When the gas-phase ion-pair formation e⁻ + ZrCl3(dmp) → ZrCl3⁻ + dmp⁺ (rearranged) + e⁻ (dmp: 3-dimethylaminopropyl) is calculated with B2GP-PLYP-D3(BJ)//ωB97X-D3(BJ) (remark: not checked against measurements; a ground state's spin is unsure; spin-contaminated), the thermochemical threshold energy at 0 K is 7.51 eV.

We ran ωB97M-V//ωB97X-D3(BJ) on the gas-phase dissociative electron attachment e⁻ + Ga(NMe2)3 → Ga(NMe2)2⁻ + NMe2 (remark: not checked against measurements) and found that its thermochemical threshold energy at 0 K is 1.49 eV.

When dissociative electron attachment to gas-phase InO yielding O⁻ and In is calculated with PBE0-D3(BJ)//ωB97X-D3(BJ) (remark: not checked against measurements), the thermochemical threshold energy at 0 K is 1.93 eV.

When the gas-phase dissociative electron attachment e⁻ + AlF3(NCMe) → AlF2(NCMe) + F⁻ (NCMe: acetonitrile) is calculated with B2GP-PLYP-D3(BJ)//ωB97X-D3(BJ) (remark: not checked against measurements), the thermochemical threshold energy at 0 K is 3.77 eV.

We ran CCSD(T)//ωB97X-D3(BJ) on the reaction CHI(g) + e⁻ → CH⁻(g) + I(g) (remark: not checked against measurements; a ground state's spin is unsure; spin-contaminated) and found that its thermochemical threshold energy at 0 K is 1.44 eV.

We ran r²SCAN-D4//ωB97X-D3(BJ) on the reaction TaCl4(O2CH)(g) + e⁻ → TaCl3(O2CH)⁻(g) + Cl(g) (remark: not checked against measurements; a ground state's spin is unsure) and found that its thermochemical threshold energy at 0 K is 2.40 eV.

We ran r²SCAN-D4//ωB97X-D3(BJ) on the gas-phase DI process e⁻ + SiF3(OCH2CF3) → 2e⁻ + SiF3⁺ + OCH2CF3 (remark: not checked against measurements) and found that its thermochemical threshold energy at 0 K is 14.30 eV.

We ran ωB97M-V//ωB97X-D3(BJ) on the gas-phase dissociative ionization e⁻ + RhCp(chd) → RhCp + chd⁺ + 2 e⁻ (chd: 1,3-cyclohexadiene) (remark: not checked against measurements) and found that its thermochemical threshold energy at 0 K is 11.04 eV.